1. half-Heusler lithium zinc phosphide: DFT-PBEsol (remark: doubtful: the result may have an error that comes from the set-up or the analysis) Young's modulus (Voigt–Reuss–Hill average) 123.0 GPa, elastic constant C11 117.5 GPa, elastic constant C12 19.56 GPa, VRH Poisson's ratio 0.107, longitudinal sound speed in the polycrystalline material 5.785 km s⁻¹, θD from the mean sound velocity 504.9 K
2. MgZnSe2 (R-3m): DFT-PBE (remark: doubtful: the cell is unstable against strain in DFT) Young's modulus (Voigt–Reuss–Hill average) 43.69 GPa